Calculated properties

IrNi8Sc3 in R3m by r2SCAN meta-GGA → electric field gradient V_zz at Ir 0.28 ×10²¹ V/m², Ir-site field-gradient asymmetry parameter 0.00, Ir quadrupolar coupling constant C_Q (absolute value) 5.56 MHz, Ir NQR frequency ν_NQR (highest line) 2.78 MHz
Mn2RhZr3 in P4/mmm by r²SCAN + spin-orbit coupling → orbital moment of Mn for c-axis magnetisation -0.004 Bohr magnetons, local orbital moment on Mn for spin quantisation along the a axis 0.001 Bohr magnetons